We ran DFT (PBEsol) on Hf3Mo2Pd (space group P4/mmm) (on the lattice of Nb3Mo2Pd) and found that its D(E) averaged from about 0.2 eV below to about 0.2 eV above E_F is 0.836 states/eV per atom, its free-carrier plasma energy averaged over all directions is 5.343 eV, its in-plane Drude plasma frequency is 5.677 eV, its Drude ħω_p (c-axis component) is 4.601 eV, its (ρλ)_avg over directions is 8.825 10⁻¹⁶ Ω m² and its in-plane ρλ product is 7.640 10⁻¹⁶ Ω m².